First-principles data

Task: estimate the r²SCAN result for an O atom (bonded to 2 Ga and 1 Zn at 1.85 to 1.91 Å) in amorphous InGaZnO4 of low density (4.75 g/cm³) (defect-free, quenched sample 6) (remark: such values missed their lab check; a learned potential made the glass).
Answer: ¹⁷O C_Q 5.96 MHz and η (EFG) 0.33